DFT results

O12P2SeTi2 (#9) by HSE06 -> computed minimum direct band gap 4.35 eV, computed Eg^SOC 4.35 eV
Sc3PTe2 (C2/c) by r²SCAN -> average Sc Bader charge 1.58 e, average P Bader charge -2.02 e, average Te Bader charge -1.37 e
CaPd2Au10 intermetallic (#69) by r²SCAN -> Pd quadrupolar coupling magnitude 86.6 MHz, highest nuclear quadrupole resonance frequency of palladium 24.9 MHz
sodium barium chromium oxide Na2BaCrO4 (#121) by r2SCAN+U -> average atomic basin volume of sodium from Bader analysis 8.5 Å³, average atomic basin volume of barium from Bader analysis 24.8 Å³, average atomic basin volume of chromium from Bader analysis 8.3 Å³, average atomic basin volume of oxygen from Bader analysis 17.1 Å³
Ca2Rh2Zn (C2/c) by r²SCAN -> ε2 at 0.5 eV excluding the intraband (Drude) term 51, ε2 at 0.75 eV excluding the intraband (Drude) term 32, ε2 at 1 eV excluding the intraband (Drude) term 27, ε2 at 1.25 eV excluding the intraband (Drude) term 23, ε2 at 1.5 eV excluding the intraband (Drude) term 20, ε2 at 2 eV excluding the intraband (Drude) term 17
Hf3Co8In intermetallic (#156) by r²SCAN -> Drude plasma frequency 2.43 eV, root-mean-square Fermi velocity 1.79 ×10⁵ m/s, figure of merit ρ0λ 17.2 ×10⁻¹⁶ Ω m², minimum unscreened plasma frequency 2.37 eV, max. plasma freq. 2.54 eV, resistivity–mean free path product along the best axis 16.1 ×10⁻¹⁶ Ω m²
SeSr3Te2 (#164) by r2SCAN+rVV10 shifted to the HSE06 gap -> static refractive index n(0) 2.28, high-frequency relative permittivity 5.21, 589 nm refractive index 2.43, optical birefringence (λ → ∞) 0.005, Δn(589 nm) 0.003, threshold energy for direct absorption of 1 per micrometer 3.21 eV
potassium sodium manganese oxide KNaMnO2 (#66) by r2SCAN+U shifted to the HSE06 gap -> static refractive index n(0) 1.77, high-frequency relative permittivity 3.15, 589 nm refractive index 1.83, optical birefringence (λ → ∞) 0.020, Δn(589 nm) 0.030, threshold energy for direct absorption of 1 per micrometer 2.77 eV
strontium scandium oxide Sr2ScO4 (#139) by r²SCAN -> Drude plasma frequency 1.26 eV, root-mean-square Fermi velocity 1.38 ×10⁵ m/s, figure of merit ρ0λ 48.4 ×10⁻¹⁶ Ω m², minimum unscreened plasma frequency 1.17 eV, max. plasma freq. 1.43 eV, resistivity–mean free path product along the best axis 40.9 ×10⁻¹⁶ Ω m²
bismuth tantalum tungsten oxide BiTaW2O10 (#38) by r²SCAN -> computed minimum vertical band gap in the presence of SOC 1.63 eV
Br2Cl4K2Tc (#12) by r2SCAN+rVV10 -> average volume per atom 27.2 Å3/atom
Sr2Au3InGa4 intermetallic (#115) by r²SCAN -> ρ × λ (worst axis) 26.3 ×10⁻¹⁶ Ω m²
Ge3SbTe6 (#11) by r2SCAN+rVV10 -> average volume per atom 29.7 Å3/atom
ScTiCu4ZnAl (P4/mmm) by r²SCAN -> unscreened Drude plasma energy 4.16 eV, lowest bulk plasmon energy 14.75 eV, −ε1/ε2 at 633 nm 0.14, solar energy absorption of an opaque layer 46 %, daylight transmittance of a 10 nm film 39 %, energy width ΔE of the hyperbolic window 0.00 eV
CaMg4Ga intermetallic (#51) by r²SCAN -> abs. cross section per particle volume (small sphere in water, 400–700 nm) 11 μm²/μm³, abs. cross section per particle volume (small sphere in water, 700–1350 nm) 2.9 μm²/μm³
rubidium potassium technetium oxide RbK2TcO4 (#121) by r²SCAN -> average Rb Bader charge 0.85 e, average K Bader charge 0.85 e, average Tc Bader charge 1.97 e, average O Bader charge -1.13 e
CaLaAgSe2S (Cmcm) by r2SCAN+rVV10 -> effective mass of electrons 0.99 mₑ
YRhAu2 (I-4m2) by r²SCAN -> ρ × λ (worst axis) 19.6 ×10⁻¹⁶ Ω m²
Ac2MgRuO6 (Fm-3m) by r2SCAN shifted to the HSE06 gap -> static refractive index n(0) 2.62, high-frequency relative permittivity 6.86, 589 nm refractive index 1.63, threshold energy for direct absorption of 1 per micrometer 1.92 eV, computed blueshift of the absorption onset from the bandgap 0.28 eV, threshold energy for direct absorption of 10 per micrometer 1.92 eV
calcium gold aluminum silicide Ca2Au2Al6Si3 (#107) by r²SCAN -> 11 component of the elastic stiffness tensor in Voigt notation 121 GPa, 12 component of the elastic stiffness tensor in Voigt notation 62.4 GPa, 13 component of the elastic stiffness tensor in Voigt notation 70.6 GPa, 33 component of the elastic stiffness tensor in Voigt notation 137 GPa, 44 component of the elastic stiffness tensor in Voigt notation 45.3 GPa, 66 component of the elastic stiffness tensor in Voigt notation 33.8 GPa
Cl4F2MnRb2 (#139) by r2SCAN+U+rVV10 -> Mn quadrupolar coupling magnitude 39.4 MHz, highest nuclear quadrupole resonance frequency of manganese 11.8 MHz, main component Vzz of the EFG tensor at Cl 18.5 ×10²¹ V/m², ηQ(Cl) 0.02, Cl quadrupolar coupling magnitude 36.5 MHz, highest nuclear quadrupole resonance frequency of chlorine 18.2 MHz
AuO8P2Ru (#2) by r²SCAN -> E_hull 60 meV/atom, cohesive energy (E_coh) 4.86 eV per atom, crystallographic density Dx 5.28 g/cm3, spin-orbit-corrected formation energy per atom -1.594 eV per atom
BaAg2BiSb (P4/nmm) by r2SCAN+rVV10 -> Bi 6p orbital occupancy per atom 3.7, DOS-weighted average of E − EF over occupied Bi 6p states -2.74 eV, Sb 5s orbital occupancy per atom 1.7, DOS-weighted average of E − EF over occupied Sb 5s states -9.40 eV, Sb 5p orbital occupancy per atom 4.4, DOS-weighted average of E − EF over occupied Sb 5p states -2.42 eV
C10H12MnN2O8S2 (P21/c) by r2SCAN+rVV10 -> effective mass of electrons 7.30 mₑ
NaBa2CuH6 (Fm-3m) by r2SCAN shifted to the HSE06 gap -> static refractive index n(0) 2.41, high-frequency relative permittivity 5.81, 589 nm refractive index 2.77, threshold energy for direct absorption of 1 per micrometer 1.80 eV, computed blueshift of the absorption onset from the bandgap 0.11 eV, threshold energy for direct absorption of 10 per micrometer 2.64 eV
CsK2Sc(PO4)2 (P-3m1) by r²SCAN -> main component Vzz of the EFG tensor at Cs -0.27 ×10²¹ V/m², ηQ(Cs) 0.00, Cs quadrupolar coupling magnitude 0.022 MHz, highest nuclear quadrupole resonance frequency of cesium 0.005 MHz, main component Vzz of the EFG tensor at K 0.31 ×10²¹ V/m², ηQ(K) 0.00
KNi3O11P3 (#14) by HSE06 -> computed band-gap energy 5.41 eV
K2O12Te3Zr (#166) by r2SCAN shifted to the HSE06 gap -> threshold energy for direct absorption of 1 per micrometer 4.35 eV, computed blueshift of the absorption onset from the bandgap 0.79 eV, threshold energy for direct absorption of 10 per micrometer 4.74 eV, linear absorption coefficient (direct transitions, 589 nm) 0.00 per μm, ideal solar cell efficiency for a 0.5 μm thick absorber with direct absorption only 0.0 %
La3IrAg intermetallic (#2) by r²SCAN -> average La Bader charge 1.12 e, average Ir Bader charge -2.00 e, average Ag Bader charge -1.37 e
C7H6BNO2 (#14) by r2SCAN+rVV10 -> C 2p orbital occupancy per atom 2.8, occupied C 2p band centre relative to the VBM -4.22 eV, H 1s orbital occupancy per atom 0.6, occupied H 1s band centre relative to the VBM -5.69 eV, B 2p orbital occupancy per atom 1.3, occupied B 2p band centre relative to the VBM -4.69 eV
La2Pd4Ga3 intermetallic (#64) by r²SCAN -> La 5d orbital occupancy per atom 2.1, DOS-weighted average of E − EF over occupied La 5d states -2.69 eV, La 4f orbital occupancy per atom 0.2, DOS-weighted average of E − EF over occupied La 4f states -2.19 eV, Pd 4d orbital occupancy per atom 9.2, DOS-weighted average of E − EF over occupied Pd 4d states -3.47 eV
barium neodymium zinc sulfide BaNd2ZnS5 (#140) by r²SCAN -> ΔE(VB1–VB2) 0.41 eV